Relaxed structures from a DFT study of interstitial O in GaAlSb2 (P-4m2)

They can include metastable forms and reference structures, such as a clean host or a free molecule. Learned potentials proposed many of the starting structures, and made any amorphous part.

A periodic cell (Al12Ga12OSb24, charge +2), relaxed in DD-RSH-CAM with forces of up to 0.34 eV/Å left:
49
Lattice="-4.3383 -8.6766 -6.1288 4.3383 -8.6766 6.1288 -8.6766 4.3383 6.1288" pbc="T T T"
Al -6.527 -6.501 -3.134
O -2.235 -8.72 -2.884
Sb -2.192 -12.693 -1.629
Sb -6.578 -8.688 -1.618
Sb -2.183 -4.69 -1.621
Sb -6.481 -4.361 -1.592
Sb -2.208 -8.382 -0.801
Ga -0.063 -12.955 -0.073
Ga -4.317 -4.386 -0.066
Ga -8.644 -4.342 -0.103
Ga -4.647 -8.693 0.153
Sb -0.079 -15.187 1.417
Sb -0.089 -2.203 1.417
Sb -8.652 -6.496 1.452
Sb -8.646 -2.205 1.466
Sb -4.332 -2.195 1.462
Sb -4.379 -10.912 1.596
Sb 0.008 -10.907 1.594
Sb -4.396 -6.463 1.597
Sb 0.01 -6.439 1.616
Al -10.889 -6.127 2.788
Al -10.884 -2.615 2.775
Al -6.494 -2.167 2.999
Al -2.194 -2.206 3.016
Al -6.572 -10.859 3.08
Al -2.181 -10.831 3.067
Al -6.576 -6.527 3.091
Al -2.196 -6.511 3.086
Al 2.19 -6.355 3.097
Sb 2.135 -8.683 4.498
Sb -6.523 -0.005 4.525
Sb -6.522 -13.055 4.57
Sb -6.544 -8.695 4.598
Sb -2.185 -8.682 4.597
Sb -6.484 -4.324 4.554
Sb -2.208 -4.336 4.596
Ga 0.005 -4.294 6.05
Ga -8.704 -0.069 6.033
Ga -4.365 -8.677 6.103
Ga 0.013 -8.678 6.077
Ga -4.364 -4.339 6.144
Ga -4.387 -0.007 6.081
Ga -8.425 -4.326 6.301
Sb 0.004 -6.485 7.583
Sb -4.362 -6.533 7.659
Sb -4.37 -2.154 7.65
Al -2.159 -6.506 9.123
Al -6.489 -6.645 9.216
Ga -4.402 -4.357 12.152
